## NaLa₂(CO₃)₃F [P6̄m2, #187]
DFT-HSE06 results
calculated smallest direct gap: 6.02 eV
calculated fundamental gap including spin–orbit effects: 6.02 eV

## Cs₂CdHfTe₄ [Fddd, #70]
r2SCAN+rVV10 results
energy above the convex hull: 16 meV atom⁻¹
cohesive energy (E_coh): 3.50 eV per atom
volumetric mass density: 5.20 g/cm³
ΔEf with SOC: -1.044 eV per atom

## WMoNi2 [Pm]
DFT-r2SCAN results
shortest Ni–Ni distance: 2.50 Å
W–Ni nearest-neighbor distance: 2.57 Å
Mo–Ni nearest-neighbor distance: 2.58 Å

## C₁₀H₅FN₂ [P1̄, #2]
r2SCAN+rVV10 results
ΔEf: 0.04 eV per atom